First-principles data

crystal & symmetry & case & method & remark & result \\
\hline
CuAgZn2 & Fm-3m & - & HISS & - & elastic stiffness constant C44 70.99 GPa; VRH Poisson's ratio 0.359 \\
GeSi5TaTi2 & C2 & - & r²SCAN+SOC & - & average volume per atom 14 Å^3/atom \\
ordered Hf0.5Ti0.5Ta3Si2 & Amm2 & - & PET-OMat-S (machine-learned potential) & - & shear sound speed (polycrystalline) 2.958 km s⁻¹; Debye temperature derived from elastic moduli 385.8 K \\
ordered In0.5Ga1.5S2Te & Cm & - & LDA & - & theoretical bandgap 1.7 eV \\
BrCl3Sn & Pmn21 & - & rVV10 & - & average volume per atom 32 Å^3/atom \\
Nb10SnPb & C2/m & - & HSE06 & - & average volume per atom 18 Å^3/atom \\
Al2C4TaTi5 & P-3m1 & - & optPBE-vdW & - & average DOS within approximately ±0.4 eV of the Fermi level 0.357 states/eV per atom \\
AgAl2CuO4 & P-6m2 & - & PBEsol+U+D3 & - & directionally averaged hole effective mass (harmonic mean) 3.550 m0 \\
ordered Sn0.5Ge0.5S0.25Se0.75 & Pm & (001) in-plane biaxial strain of +1% & rVV10 & - & strain energy per atom 1.231 meV atom⁻¹; mean in-plane normal stress in the tension-positive convention 0.737 GPa \\
Se3Ti2 & R-3c & - & HSE06 & without LO-TO splitting & highest-frequency Γ mode without LO–TO splitting 371 1/cm \\
rhombohedral AlBiO3 & - & under biaxial strain of +2.4% in the (11-20) plane, other dimensions fixed & r²SCAN & - & lowest zone-centre optic mode frequency (negative when imaginary) 52.32 1/cm; average electronic part of the relative permittivity 5.171; zero-frequency electronic refractive index (directional average) 2.274 \\
Cd8S5Te3 & P3m1 & - & r²SCAN+D3(BJ) & - & theoretical Eg^dir 0.240 eV \\
15R-CSi & - & (11-20) in-plane biaxial strain of +0.8% & HSE06 & - & lowest zone-centre optic mode frequency (negative when imaginary) 168.7 1/cm \\
ordered Mg0.25Cd0.75Se & P-43m & - & PET-OMAD-S (machine-learned potential) & - & B0 49 GPa \\
CuSnSr & P4/nmm & - & PBEsol & - & resistivity–mean free path product in the basal plane 12.62 10⁻¹⁶ Ω m²; ρ0 × λ (∥ c) 104.6 10⁻¹⁶ Ω m²; VRH Poisson's ratio 0.276; longitudinal sound velocity vl (polycrystalline) 3.667 km s⁻¹; shear sound speed (polycrystalline) 2.039 km s⁻¹; Debye temperature derived from elastic moduli 231.0 K \\
CuNi2Pt2Ru3 & Fmmm & (001) in-plane biaxial strain of -2% & PBEsol & - & a-axis length 7.154 Å; lattice constant b 7.232 Å; lattice constant c 7.845 Å; volumetric mass density 14.31 g/cm3; mean NN distance 2.543 Å; minimum first-shell coordination distance d_min of Ru 2.543 Å \\
ordered LiTlS0.5TeSe0.5 & C2 & - & HSE06 & - & average volume per atom 29 Å^3/atom \\
HgSnYb & P63mc & (0001) in-plane biaxial strain of +2% & r²SCAN & doubtful: two programs disagree under PBEsol & a-axis length 4.920 Å; lattice constant c 7.550 Å; strain perpendicular to the (0001) plane -1.455 % \\
TiPt2Ge3 & Pm & - & PBEsol & - & lowest zone-centre optic mode frequency (negative when imaginary) 86.18 1/cm \\
CdNaP & P63/mmc & - & PET-OMAD-S (machine-learned potential) & - & average volume per atom 22 Å^3/atom \\
LiO6ScSn2 & R3 & - & r²SCAN & - & lowest zone-centre optic mode frequency (negative when imaginary) 173.8 1/cm \\
SbTa2Ti & P42/mmc & - & HSE06 & without LO-TO splitting & highest-frequency Γ mode without LO–TO splitting 304 1/cm \\
AsBa2BiLi2 & P-6m2 & - & PET-OMat-S+D3(BJ) (machine-learned potential) & - & B0 33 GPa \\
Na2Li2Cd2Se3S & C2 & - & PBEsol & - & directionally averaged hole effective mass (harmonic mean) 0.336 m0 \\
In7AsSb6 & R3m & - & PET-MAD-S 1.6 (machine-learned potential) & - & B0 45 GPa \\
FePtRhV & Pmmm & - & PET-OMat-S (machine-learned potential) & - & average volume per atom 14 Å^3/atom \\
delafossite AgAlO2 & R-3m & - & HSE06+BSE & - & binding energy of the lowest Q = 0 exciton 0.428 eV; excitation energy of the lowest-lying bright excitonic state 3.912 eV; n(589 nm) with excitonic effects 2.468 \\
ClF3H2Na2 & Pm & (001) in-plane biaxial strain of +1.5% & HSE06 & - & longest Na–neighbour distance in the first coordination sphere 2.909 Å; strain perpendicular to the (001) plane -0.978 % \\
Pb5C2Ge3 & Cm & - & PET-OMat-S (machine-learned potential) & - & Voigt–Reuss–Hill shear modulus 19.14 GPa; E_VRH 50.58 GPa; VRH Poisson's ratio 0.322; longitudinal sound velocity vl (polycrystalline) 3.051 km s⁻¹; shear sound speed (polycrystalline) 1.565 km s⁻¹; Debye temperature derived from elastic moduli 173.6 K \\
InGa2AsSb2 & P3m1 & -1.5% biaxial strain in the (10-10) plane & HISS & - & strain energy per atom 4.821 meV atom⁻¹; mean in-plane normal stress in the tension-positive convention -1.868 GPa \\
Ag2AuMg3Pd6 & C2/m & (001) in-plane biaxial strain of +0.8% & EAM (force field) & doubtful: it relaxed to a cell whose proportions differ from the given one's by over 8% & average volume per atom 17 Å^3/atom \\
BiNi6V & P4/mmm & (001) in-plane biaxial strain of -1% & SevenNet-0 (machine-learned potential) & - & average volume per atom 12 Å^3/atom \\